| Compound | Symmetry | Case | experimental value | Method | n at 589 nm including e–h interaction |
|---|---|---|---|---|---|
| α-silicon nitride | - | - | refractive index 2.1 (α, single crystal) | HSE06+BSE | 2.096 |
| BeCaAsH | No. 156 | on the lattice of CaBePH | - | HSE06+BSE | 3.408 |